Computed values

* Ni$_4$PtFe$_4$Mn (space group P4mm): DFT-HSE06 density of electronic states g(E) within roughly 0.2 eV on either side of the Fermi level 0.434 states/eV per atom, spin polarization around the Fermi energy -47.53 %, maximum local spin moment 3.878 μ_B
* GaAl2C (space group P63/mmc), (10-10) surface, 7.9 Å film: DFT-r2SCAN surface energy γ 1.42 J/m2
* MoNbZr$_6$C$_8$ (space group C2/m), neutral vacancy on the C sublattice (site 2 of 4), 48-atom cell, from the pure elements: DFT-r2SCAN ΔE$_f$ 0.97 eV
* ordered Cd$_{0.875}$Zn$_{0.125}$Se$_{0.625}$Te$_{0.375}$ (space group Pm), substitutional Cl on the Se site (site 2 of 5), 1 in 10: DFT-r2SCAN substitution energy 0.66 eV
* ReIn$_6$O$_{12}$ (space group R$\bar{3}$): EV93 maximum local spin moment 0.769 μ_B
* Ni$_6$SbTe$_2$ (space group I4mm), (1 0 0) surface, 5.6 Å film: DFT-r2SCAN mean nearest-neighbor separation 2.460 Å, smallest interatomic separation 2.333 Å
* Na4AgI5 (space group R-3m): r²SCAN-L calculated electronic band gap 3.06 eV
* VTi$_2$Ta$_3$C$_6$ (space group P$\bar{1}$): SCAN+rVV10 density of electronic states g(E) within roughly 0.4 eV on either side of the Fermi level 0.343 states/eV per atom
* Fe$_2$CsP$_2$ (space group I4/mmm): HISS density of electronic states g(E) within roughly 0.4 eV on either side of the Fermi level 0.451 states/eV per atom
* InAuSc (space group P$\bar{6}$2m), neutral vacancy on the Au sublattice (next to 3 In and 6 Sc), 27-atom cell: r²SCAN+SOC density of electronic states g(E) within roughly 0.4 eV on either side of the Fermi level 0.396 states/eV per atom
* beta-TeO$_3$, substitutional Rh on the Te site, 1 in 8: DFT-HSE06 (remark: doubtful: it includes the strain energy of another functional's geometry) substitution energy 4.03 eV
* TlCr5Se8 (space group C2/m), neutral Se-on-Cr antisite (site 1 of 3), 28-atom cell: DFT-HSE06 calculated largest gap near E$_F$ 0.356 eV, calculated HOMO-LUMO gap 0.000 eV, total magnetization of the cell 28 μ_B, maximum local spin moment 3.292 μ_B